Calculated properties

At the GGA-PBEsol level, HfWZr2Si4 [Pm] shows a volume per atom of 16.2 Å³ per atom. According to GGA-PBE, a sheet of WSeTe (+2.4% biaxial strain in its plane) (remark: without LO-TO splitting) has a top zone-centre optical mode of 266 cm-1. According to SevenNet-0 (machine-learned potential), AlGa$_{5}$AsSb$_{5}$ [Cm] has an enthalpy of formation of -0.17 eV per atom. According to GGA-PBEsol, Al$_{3}$CoIr$_{2}$ [C2/m] (+2.4% uniaxial strain along [010]) has a total magnetic moment per atom of 0.03 μB/atom. At the GGA-PBE level, Pd4GeTi [P-6m2] shows a theoretical E$_{gap}$ of 0.00 eV. At the GGA-PBE level, AlIn$_{4}$P$_{5}$ [Imm2] shows a m$_{e}$* of 0.08 mₑ. At the r²SCAN level, YScTa2O8 [P2] (+0.75% biaxial strain in the (010) plane) shows a largest O–ligand distance in the first coordination shell of 2.345 Å and an ε$_{⊥}$ (normal to the (010) plane) of -0.724 %. At the r²SCAN level, Cu6MnV2F18 [P-3m1] shows a maximum site-projected spin moment of 4.610 μB.